Simulation summary

Within r2SCAN+rVV10, Cs2PdBr3Cl [Amm2] is found to have an electron density of states mass of 2.2 m_e, an effective density of conduction states at 300 K of 8e+19 per cm³, a distance to the next conduction band of 3.55 eV, a hole mass of 8.9 m_e, a hole density of states mass of 6.7 m_e and an effective density of valence states at 300 K of 4.3e+20 per cm³.
Y4Ga2O [P21/m] was studied in DFT-r2SCAN, where its shear modulus equals 30.9 GPa, its Young's modulus equals 79.5 GPa, its Poisson ratio equals 0.29, its density equals 4.97 g/cm³, its hydrostatic bulk modulus equals 61.4 GPa and its universal anisotropy index equals 2.2.